Simulation summary

NbO₂ (#2) by DFT-r2SCAN → interband ε2 (3 eV) 1.7, interband ε2 (5 eV) 4.4
MgHfIrPt (#119) by DFT-r2SCAN → interband ε2 (0.5 eV) 30, interband ε2 (0.75 eV) 37, interband ε2 (1 eV) 31, interband ε2 (1.25 eV) 29, interband ε2 (1.5 eV) 27, interband ε2 (2 eV) 17
La6RuIr2Cl3 (C2/m) by r2SCAN+rVV10 → interband ε2 (0.5 eV) 20, interband ε2 (0.75 eV) 22, interband ε2 (1 eV) 12, interband ε2 (1.25 eV) 5.8, interband ε2 (1.5 eV) 6.3, interband ε2 (2 eV) 8.9
Zr₃TiC₂Sb₂ (#156) by DFT-r2SCAN → interband ε2 (0.5 eV) 41, interband ε2 (0.75 eV) 35, interband ε2 (1 eV) 29, interband ε2 (1.25 eV) 26, interband ε2 (1.5 eV) 28, interband ε2 (2 eV) 17
MgPdZn₃ (#11) by DFT-r2SCAN → interband ε2 (3 eV) 12, interband ε2 (5 eV) 4.0
NbMoCo₆ (#187) by DFT-r2SCAN → interband ε2 (3 eV) 31, interband ε2 (5 eV) 9.6
Sc2CrRu5B2 (P4/mbm) by DFT-r2SCAN → interband ε2 (0.5 eV) 44, interband ε2 (0.75 eV) 45, interband ε2 (1 eV) 40, interband ε2 (1.25 eV) 33, interband ε2 (1.5 eV) 40, interband ε2 (2 eV) 33
SrPt₅Ge₂ (#71) by DFT-r2SCAN → interband ε2 (3 eV) 10, interband ε2 (5 eV) 5.8
Y₂C electride (#166) by r2SCAN+rVV10 → interband ε2 (3 eV) 6.5, interband ε2 (5 eV) 4.6
antiperovskite Dy₃InN by DFT-r2SCAN → interband ε2 (0.5 eV) 0.01, interband ε2 (0.75 eV) 0.00, interband ε2 (1 eV) 0.05, interband ε2 (1.25 eV) 7.2, interband ε2 (1.5 eV) 14, interband ε2 (2 eV) 29
SmNi4Si (Cmmm) by DFT-r2SCAN → interband ε2 (0.5 eV) 93, interband ε2 (0.75 eV) 63, interband ε2 (1 eV) 44, interband ε2 (1.25 eV) 36, interband ε2 (1.5 eV) 26, interband ε2 (2 eV) 17
Y₅Ni₂Ge (#140) by DFT-r2SCAN → interband ε2 (3 eV) 11, interband ε2 (5 eV) 6.2
CoNiPd₂ (#123) by DFT-r2SCAN → interband ε2 (0.5 eV) 53, interband ε2 (0.75 eV) 42, interband ε2 (1 eV) 39, interband ε2 (1.25 eV) 35, interband ε2 (1.5 eV) 33, interband ε2 (2 eV) 22
Sc₂MgHfN (#123) by DFT-r2SCAN → interband ε2 (0.5 eV) 8.3, interband ε2 (0.75 eV) 19, interband ε2 (1 eV) 20, interband ε2 (1.25 eV) 21, interband ε2 (1.5 eV) 20, interband ε2 (2 eV) 16
Am₂ZrTiO₆ (#87) by r2SCAN+U → interband ε2 (0.5 eV) 11, interband ε2 (0.75 eV) 12, interband ε2 (1 eV) 11, interband ε2 (1.25 eV) 7.4, interband ε2 (1.5 eV) 1.3, interband ε2 (2 eV) 0.75
Y₆Ru₂Ag (#71) by DFT-r2SCAN → interband ε2 (3 eV) 12, interband ε2 (5 eV) 5.5
Ni4Ge3Si (Pm) by DFT-r2SCAN → interband ε2 (0.5 eV) 28, interband ε2 (0.75 eV) 21, interband ε2 (1 eV) 17, interband ε2 (1.25 eV) 19, interband ε2 (1.5 eV) 21, interband ε2 (2 eV) 24
Mg₁₄ZrGa (#38) by DFT-r2SCAN → interband ε2 (3 eV) 7.3, interband ε2 (5 eV) 1.4
Y₃CS₂ (#12) by DFT-r2SCAN → interband ε2 (0.5 eV) 2.9, interband ε2 (0.75 eV) 0.95, interband ε2 (1 eV) 0.75, interband ε2 (1.25 eV) 0.91, interband ε2 (1.5 eV) 1.3, interband ε2 (2 eV) 2.1
Y₃CoAl₃Ge₂ (#189) by DFT-r2SCAN → interband ε2 (3 eV) 20, interband ε2 (5 eV) 9.6
Hf₂PdZnGe₂ (#26) by DFT-r2SCAN → interband ε2 (0.5 eV) 68, interband ε2 (0.75 eV) 31, interband ε2 (1 eV) 24, interband ε2 (1.25 eV) 20, interband ε2 (1.5 eV) 22, interband ε2 (2 eV) 22
ZrNb₂Pd₉ (#139) by DFT-r2SCAN → interband ε2 (0.5 eV) 15, interband ε2 (0.75 eV) 13, interband ε2 (1 eV) 19, interband ε2 (1.25 eV) 23, interband ε2 (1.5 eV) 25, interband ε2 (2 eV) 27
CaLaSn (I4/mmm) by DFT-r2SCAN → interband ε2 (3 eV) 9.1, interband ε2 (5 eV) 6.1
SrIrCuGe₂ (#119) by DFT-r2SCAN → interband ε2 (0.5 eV) 45, interband ε2 (0.75 eV) 36, interband ε2 (1 eV) 23, interband ε2 (1.25 eV) 16, interband ε2 (1.5 eV) 9.1, interband ε2 (2 eV) 4.8
Rh₂ZrSn (#139) by DFT-r2SCAN → interband ε2 (0.5 eV) 32, interband ε2 (0.75 eV) 15, interband ε2 (1 eV) 15, interband ε2 (1.25 eV) 18, interband ε2 (1.5 eV) 19, interband ε2 (2 eV) 21
Hf₇B₆C₃ (#65) by DFT-r2SCAN → interband ε2 (3 eV) 15, interband ε2 (5 eV) 7.7
In (#69) by DFT-r2SCAN → interband ε2 (3 eV) 5.3, interband ε2 (5 eV) 1.2
YPd₂GeSi (#107) by DFT-r2SCAN → interband ε2 (0.5 eV) 37, interband ε2 (0.75 eV) 35, interband ε2 (1 eV) 27, interband ε2 (1.25 eV) 19, interband ε2 (1.5 eV) 14, interband ε2 (2 eV) 10
YMgSn₂ (#123) by DFT-r2SCAN → interband ε2 (0.5 eV) 62, interband ε2 (0.75 eV) 57, interband ε2 (1 eV) 30, interband ε2 (1.25 eV) 26, interband ε2 (1.5 eV) 16, interband ε2 (2 eV) 14
LaYRh₂ (#123) by DFT-r2SCAN → interband ε2 (0.5 eV) 76, interband ε2 (0.75 eV) 48, interband ε2 (1 eV) 33, interband ε2 (1.25 eV) 24, interband ε2 (1.5 eV) 20, interband ε2 (2 eV) 13
UNi₅ (#216) by DFT-r2SCAN → interband ε2 (0.5 eV) 92, interband ε2 (0.75 eV) 100, interband ε2 (1 eV) 60, interband ε2 (1.25 eV) 50, interband ε2 (1.5 eV) 42, interband ε2 (2 eV) 33
ZrRhIrSn (I-4m2) by DFT-r2SCAN → interband ε2 (0.5 eV) 43, interband ε2 (0.75 eV) 24, interband ε2 (1 eV) 24, interband ε2 (1.25 eV) 27, interband ε2 (1.5 eV) 25, interband ε2 (2 eV) 21